{"formula": "Ge-doped Σ13 (431)[-111] symmetric tilt grain boundary in bcc Mo", "case": "A = 1.01 nm² per solute", "xc": "DFT-r2SCAN", "remark": "this method missed its lab check", "energy change on moving the solute from a substitutional site in bulk Mo to the most stable segregation site [eV]": -0.73}